First-principles data

triclinic Sr(AsF₆)F (P-1, No. 2), (010) surface, F termination above F by DFT (r2SCAN) → isotropic surface stress f (tensile positive) 0.7 N/m
rock-salt tin monophosphide (Fm-3m, No. 225), (100) surface, SnP termination above SnP by DFT (r2SCAN) → isotropic surface stress f (tensile positive) 1.4 N/m
orthorhombic Sr₂In₃Bi₃ (Pmmm, No. 47), (001) surface, a half layer of InBi termination above In by r2SCAN+rVV10 → isotropic surface stress f (tensile positive) -0.1 N/m
hexagonal HoHg₃ (P6₃/mmc, No. 194), (0001) surface, HoHg₃ termination above HoHg₃ by DFT (r2SCAN) → isotropic surface stress f (tensile positive) 2.0 N/m